DFT results

r2SCAN-L run on Nb₂Mg₃S₈ (space group C2/m, #12) finished: directional harmonic mean hole mass ⟨1/mh*⟩⁻¹ = 1.166 mₑ
GFN1-xTB (tight binding) run on hexagonal diamond silicon, +2.25% shear deformation between [0001] and [11̄00] finished: directional harmonic mean hole mass ⟨1/mh*⟩⁻¹ = 0.374 mₑ, E_strain = 1.207 meV atom⁻¹, shear component of the stress tensor = 0.777 GPa [observed: unstrained Si (phase not stated): hole mass = 0.16 m_e (smallest effective mass)]
OFR2 run on AlInCaSe₄ (space group I4̄, #82) (remark: doubtful: it relaxed to a cell whose proportions differ from the given one's by over 8%) finished: directional harmonic mean hole mass ⟨1/mh*⟩⁻¹ = 1.198 mₑ
r2SCAN run on RbCl₂ (space group I4/mmm, #139), (110) in-plane biaxial strain of -1.5% finished: directional harmonic mean hole mass ⟨1/mh*⟩⁻¹ = 1.167 mₑ, E_strain = 1.325 meV atom⁻¹, ⟨σ∥⟩ (tension positive) = -0.421 GPa
r2SCAN run on BiK₃As₆Se₁₂ (space group P3̄, #147), [11̄00] axis strained by +2%, remaining dimensions unchanged (remark: doubtful) finished: directional harmonic mean hole mass ⟨1/mh*⟩⁻¹ = 1.444 mₑ
r2SCAN run on gurimite (barium orthovanadate), (0001) in-plane biaxial strain of -1% finished: directional harmonic mean hole mass ⟨1/mh*⟩⁻¹ = 2.270 mₑ, E_strain = 1.566 meV atom⁻¹, ⟨σ∥⟩ (tension positive) = -1.319 GPa
AM05 run on TiSTe (space group I2₁2₁2₁, #24) finished: directional harmonic mean hole mass ⟨1/mh*⟩⁻¹ = 0.575 mₑ
r2SCAN run on PbZrBa₂O₆ (space group C2/m, #12) (remark: doubtful) finished: directional harmonic mean hole mass ⟨1/mh*⟩⁻¹ = 1.937 mₑ
r2SCAN+rVV10 run on C₄H₄Cl₂HgN₂O (space group P2₁/c, #14) (remark: doubtful) finished: directional harmonic mean hole mass ⟨1/mh*⟩⁻¹ = 6.059 mₑ
v2-sregTM run on ZrYSbO₆ (space group P3̄1m, #162) (remark: doubtful) finished: directional harmonic mean hole mass ⟨1/mh*⟩⁻¹ = 2.429 mₑ
PBEsol run on Al₆Pb₄O₁₂Te (space group I4̄3m, #217) (remark: doubtful) finished: directional harmonic mean hole mass ⟨1/mh*⟩⁻¹ = 2.202 mₑ
LDA run on C₁₈H₁₀Cl₂Bi₂ (space group P2₁/c, #14) (remark: doubtful) finished: directional harmonic mean hole mass ⟨1/mh*⟩⁻¹ = 1.776 mₑ